Simulation summary

Crystal & System & Method & Remark & IR intensity per cell from the dynamic dipole normal to the surface [km/mol] \\
\hline
α-cristobalite SiO2(101) surface with 4.9 single silanol groups per nm² & band of the rock of CH3 bonded to N (mixed with the antisymmetric N-C stretch of CH3 bonded to N; the 3rd highest in wavenumber of 3 such; 6 modes per cell) at the reacting site after the step B-O-H* + Hf(NMe2)4 → B-O-Hf(NMe2)3* + HNMe2 (earlier: BCl3 binds at O-H and loses Cl as HCl, then H2O replaces the grafted group's Cl with OH, releasing HCl (twice)), 1.6 nm² supercell & rev-vdW-DF2 & not checked against measurements; the product may have lower forms & 3.1 \\